Simulation summary

When zinc-blende AlN (temperature: 300, grain: 20) is calculated with Boltzmann equation in r2SCAN+rVV10, the BTE-calculated mean phonon thermal conductivity κ_ph at 300 K using the r²SCAN functional is 321.52 W/mK, the κ_lat along the lowest-conductivity axis (T = 300 K, BTE, r²SCAN) is 321.52 W/mK, the κ_L anisotropy (max/min) at 300 K from the r²SCAN phonon BTE is 1.00, the mean phonon Γ/ω at 300 K (r2SCAN BTE) is 0.17 %, the off-diagonal fraction κ_OD/κ_L at 300 K (BTE, r2SCAN) is 0.58 % and the average lattice thermal conductivity at 300 K for a grain size of 20 nm (r2SCAN+rVV10) is 40.1 W/mK. In the lab, AlN (P63mc) shows a thermal conductivity of 285 W/(m K) (300 K).

When Cs2VSbO6 (space group No. 62) (temperature: 300) is calculated with Boltzmann equation in r2SCAN, the BTE-calculated mean phonon thermal conductivity κ_ph at 300 K using the r²SCAN functional is 1.28 W/mK, the κ_lat along the lowest-conductivity axis (T = 300 K, BTE, r²SCAN) is 0.45 W/mK, the κ_L anisotropy (max/min) at 300 K from the r²SCAN phonon BTE is 5.57, the mean phonon Γ/ω at 300 K (r2SCAN BTE) is 3.36 % and the off-diagonal fraction κ_OD/κ_L at 300 K (BTE, r2SCAN) is 16.93 %.